{"formula": "clean platinum (111) surface", "case": "ordered monolayer of the phosphonic acid C6H6F9O3P (R-PO(OH)2 → RPO3H* + ½ H2, R = 1H,1H,2H,2H-perfluorohexyl), surface density 2.5 molecules per nm², 1 in each cell", "xc": "optB88-vdW on rev-vdW-DF2 geometries", "remark": "not checked against measurements", "monolayer formation energy per molecule from the uncoated substrate and the vapor (negative values favorable) [eV]": -1.54}
{"formula": "clean rhodium (111) surface", "case": "ordered monolayer of the carboxylic acid C7H6O2 (R-COOH → RCOO* + ½ H2, R = phenyl), surface density 4.02 molecules per nm², 2 in each cell", "xc": "BEEF-vdW on rev-vdW-DF2 geometries", "remark": "not checked against measurements", "monolayer formation energy per molecule from the uncoated substrate and the vapor (negative values favorable) [eV]": -0.90, "work function Φ of the uncoated substrate [eV]": 5.36}
{"formula": "clean tantalum (110) surface", "case": "ordered monolayer of the amine C12H27N (R-NH2 → RNH2*, R = dodecyl), surface density 4.35 molecules per nm², 1 in each cell", "xc": "rev-vdW-DF2", "remark": "not checked against measurements", "monolayer formation energy per molecule from the uncoated substrate and the vapor (negative values favorable) [eV]": -1.90, "area-normalised energy of reaction between the uncoated substrate and the vapour (negative when exothermic) [eV/nm²]": -8.3, "work function Φ of the uncoated substrate [eV]": 4.98}
{"formula": "bare wurtzite ZnO(10-10)", "case": "ordered monolayer of the carboxylic acid C7H5F9O2 (R-COOH → RCOO* + H*, R = 1H,1H,2H,2H-perfluorohexyl, H* on a surface anion), 2.39 molecules per nm², 2 per cell", "xc": "rev-vdW-DF2", "remark": "not checked against measurements", "monolayer formation energy per molecule from the uncoated substrate and the vapor (negative values favorable) [eV]": -2.77, "area-normalised energy of reaction between the uncoated substrate and the vapour (negative when exothermic) [eV/nm²]": -6.6}
{"formula": "clean iridium (111) surface", "case": "ordered monolayer of the thiol C10H5F17S (R-SH → RS* + ½ H2, R = 1H,1H,2H,2H-perfluorodecyl), surface density 3.14 molecules per nm², 2 in each cell", "xc": "r2SCAN+rVV10 on rev-vdW-DF2 geometries", "remark": "not checked against measurements; a thicker slab probably binds a little more strongly", "monolayer formation energy per molecule from the uncoated substrate and the vapor (negative values favorable) [eV]": -2.72}
{"formula": "clean nickel (111) surface", "case": "ordered monolayer of the phosphonic acid C12H11O3P (R-PO(OH)2 → RPO3H* + ½ H2, R = biphenyl-4-yl), surface density 3.85 molecules per nm², 2 in each cell", "xc": "rev-vdW-DF2", "remark": "not checked against measurements", "monolayer formation energy per molecule from the uncoated substrate and the vapor (negative values favorable) [eV]": -2.14, "area-normalised energy of reaction between the uncoated substrate and the vapour (negative when exothermic) [eV/nm²]": -8.2, "work function Φ of the uncoated substrate [eV]": 5.37}
{"formula": "clean rutile TiO₂(110)", "case": "ordered monolayer of the thiol C12H10S (R-SH → RS* + H*, R = biphenyl-4-yl, H* on a surface anion), surface density 5.23 molecules per nm², 2 in each cell", "xc": "optB88-vdW on rev-vdW-DF2 geometries", "remark": "not checked against measurements; sensitive to the slab's thickness; not every molecule is bonded to the surface; protons moved, so the layer isn't quite the equation's product", "monolayer formation energy per molecule from the uncoated substrate and the vapor (negative values favorable) [eV]": -1.37}
{"formula": "clean rutile GeO₂(110)", "case": "ordered monolayer of the carboxylic acid C9H18O2 (R-COOH → RCOO* + H*, R = octyl, H* on a surface anion), surface density 4.2 molecules per nm², 3 in each cell", "xc": "r2SCAN+rVV10 on rev-vdW-DF2 geometries", "remark": "not checked against measurements; sensitive to the slab's thickness; protons moved, so the layer isn't quite the equation's product", "monolayer formation energy per molecule from the uncoated substrate and the vapor (negative values favorable) [eV]": -2.64}
{"formula": "bare Al(111)", "case": "ordered monolayer of the carboxylic acid C13H10O2 (R-COOH → RCOO* + ½ H2, R = biphenyl-4-yl), 4.84 molecules per nm², 2 per cell", "xc": "r2SCAN+rVV10 on rev-vdW-DF2 geometries", "remark": "not checked against measurements; a thicker slab binds a little more weakly", "monolayer formation energy per molecule from the uncoated substrate and the vapor (negative values favorable) [eV]": -2.54}